When Li2TaNbO6 in No. 5 (+0.5% axial strain in the [001] direction) is calculated with DFT-PBEsol, the maximum distance from O to its first-shell neighbors is 2.094 angstrom and the average transverse strain is 0.013 %.

When orthorhombic chromium(III) vanadate is calculated with DFT-PBEsol (remark: not the ground state), the maximum distance from O to its first-shell neighbors is 1.981 angstrom.

We ran DFT-PBEsol on W2MoO9 in Cmmm (-4.5% biaxial strain in the (010) plane) and found that its maximum distance from O to its first-shell neighbors is 1.911 angstrom and its out-of-plane strain normal to (010) is 1.526 %.

We ran DFT-PBEsol on ordered Sn0.5Si0.5O2 in No. 20 and found that its maximum distance from O to its first-shell neighbors is 1.646 angstrom.

When Cd2V2O7 in C2/m (-2.4% biaxial strain in the (001) plane) is calculated with DFT (r2SCAN), the maximum distance from O to its first-shell neighbors is 1.756 angstrom and the out-of-plane strain normal to (001) is 2.969 %.

When MgHf2O5 in No. 63 (at 7.5 GPa) is calculated with DFT-PBEsol, the maximum distance from O to its first-shell neighbors is 2.207 angstrom and the volume strain ε_V is -4.226 %.

When mullite-type Bi2Al4O9 is calculated with DFT-PBEsol, the maximum distance from O to its first-shell neighbors is 2.165 angstrom.

When BaSrZr2O6 in Amm2 (+2% biaxial strain in the (001) plane) is calculated with DFT-PBEsol, the maximum distance from O to its first-shell neighbors is 2.151 angstrom and the out-of-plane strain normal to (001) is -1.494 %.

When IrMoO5 in No. 38 (+3% biaxial strain parallel to (001)) is calculated with DFT-PBE, the maximum distance from O to its first-shell neighbors is 2.070 angstrom and the out-of-plane strain normal to (001) is -1.096 %.

We ran DFT (r2SCAN) on TaNbO5 in No. 10 (+1.2% biaxial strain parallel to (001)) and found that its maximum distance from O to its first-shell neighbors is 1.930 angstrom and its out-of-plane strain normal to (001) is 0.065 %.

When Rb2MoO4 in C2/m (+3% uniaxial strain along [100]) is calculated with DFT-PBE, the maximum distance from O to its first-shell neighbors is 1.787 angstrom and the average transverse strain is -0.868 %.

When Nb3WO8 in No. 65 (+1.5% biaxial strain parallel to (100)) is calculated with DFT (r2SCAN), the maximum distance from O to its first-shell neighbors is 2.118 angstrom and the out-of-plane strain normal to (100) is -0.531 %.

We ran DFT-PBE on monoclinic caesium dihydrogen phosphate in No. 11 (+1.5% biaxial strain parallel to (001)) and found that its maximum distance from O to its first-shell neighbors is 1.602 angstrom and its out-of-plane strain normal to (001) is -1.216 %.

We ran DFT-PBEsol on polar orthorhombic hafnium(IV) oxide in No. 29 (+3% biaxial strain parallel to (001)) and found that its maximum distance from O to its first-shell neighbors is 2.336 angstrom and its out-of-plane strain normal to (001) is -1.669 %.

We ran DFT-PBEsol on BaSrHfZrO6 in Pmmm (+0.5% uniaxial strain along [001]) and found that its maximum distance from O to its first-shell neighbors is 2.082 angstrom and its average transverse strain is -0.133 %.

When zinc indate in No. 62 is calculated with DFT-PBEsol, the maximum distance from O to its first-shell neighbors is 2.250 angstrom.

We ran DFT-PBEsol on SnWO5 in Amm2 (+2% biaxial strain in the (010) plane) (remark: doubtful) and found that its maximum distance from O to its first-shell neighbors is 2.101 angstrom.

We ran DFT-PBE on gamma-tellurium(IV) oxide (-1% biaxial strain parallel to (100)) and found that its maximum distance from O to its first-shell neighbors is 2.098 angstrom and its out-of-plane strain normal to (100) is 0.205 %.

When BaSrZrTiO6 in No. 25 (-2.4% axial strain in the [001] direction) is calculated with DFT-PBEsol, the maximum distance from O to its first-shell neighbors is 2.063 angstrom and the average transverse strain is 0.655 %.

When MgZnO2 in Pmn21 (-1.6% uniaxial strain along [001]) is calculated with DFT-PBE, the maximum distance from O to its first-shell neighbors is 2.008 angstrom and the average transverse strain is 0.499 %.

When Na2LiCo3O6 in No. 12 (+3% biaxial strain parallel to (001)) is calculated with DFT-PBE, the maximum distance from O to its first-shell neighbors is 1.997 angstrom and the out-of-plane strain normal to (001) is -2.562 %.

We ran DFT-PBEsol on KLaHfTiO6 in No. 25 (-1.2% biaxial strain parallel to (100)) and found that its maximum distance from O to its first-shell neighbors is 2.095 angstrom and its out-of-plane strain normal to (100) is 0.694 %.

We ran DFT-PBEsol on Sn2GeSiO8 in No. 5 (+0.75% biaxial strain parallel to (100)) and found that its maximum distance from O to its first-shell neighbors is 1.967 angstrom and its out-of-plane strain normal to (100) is -0.582 %.

When YVO3 in No. 74 (-1% axial strain in the [010] direction) is calculated with DFT-PBEsol, the maximum distance from O to its first-shell neighbors is 2.201 angstrom and the average transverse strain is 0.260 %.

We ran rev-vdW-DF2 on Pb3SnO4 in No. 6 (+1% biaxial strain parallel to (001)) and found that its maximum distance from O to its first-shell neighbors is 2.497 angstrom and its out-of-plane strain normal to (001) is -0.506 %.

We ran DFT-PBEsol on HfSnO4 in No. 65 (+4.5% shear, axes [010] and [001]) (remark: doubtful) and found that its maximum distance from O to its first-shell neighbors is 2.108 angstrom.

We ran DFT-PBE on PdCo2NiO4 in P2/m (-2.25% biaxial strain in the (100) plane) and found that its maximum distance from O to its first-shell neighbors is 1.955 angstrom and its out-of-plane strain normal to (100) is 2.209 %.

We ran DFT-PBEsol on HfZr2TiO8 in No. 21 (+1.2% biaxial strain parallel to (001)) and found that its maximum distance from O to its first-shell neighbors is 2.178 angstrom and its out-of-plane strain normal to (001) is -1.485 %.

When Sc2GaAlO6 in No. 8 (-0.5% axial strain in the [100] direction) is calculated with DFT-PBEsol, the maximum distance from O to its first-shell neighbors is 2.261 angstrom and the average transverse strain is 0.085 %.

When SnZnO2 in No. 6 (at 2 GPa) is calculated with rev-vdW-DF2, the maximum distance from O to its first-shell neighbors is 2.131 angstrom and the volume strain ε_V is -11.12 %.

When polar orthorhombic zirconium(IV) oxide (+3% biaxial strain parallel to (100)) is calculated with DFT-PBE, the maximum distance from O to its first-shell neighbors is 2.334 angstrom and the out-of-plane strain normal to (100) is -1.971 %.

We ran DFT-PBE on Al2SnO5 in P-1 (-0.8% biaxial strain in the (001) plane) (remark: doubtful) and found that its maximum distance from O to its first-shell neighbors is 1.995 angstrom.